DFT results

crystal & system & theory & remark & nearest-neighbour distance from the molecule's F to surface Rh [Å] & maximum adsorption-induced Mo–F bond stretching in the molecule [%] & net Bader charge of the adsorbed molecule [e] \\
\hline
bare Rh(111) & MoF6 adsorbed, 0.99 nm² cell & r2SCAN+rVV10 & r2SCAN+rVV10's magnetism here may be an artefact & 2.17 & 8 & -0.85 \\